RPBE at r2SCAN's lattice predicts that the tin–carbon complex (SnGa–CAs) in zinc-blende gallium arsenide (0 charge state, C_3v configuration) has a ⟨d(C–Ga)⟩ (defect C, 3 neighbors, 64-site cell, 1 k-point) of 2.057 Å.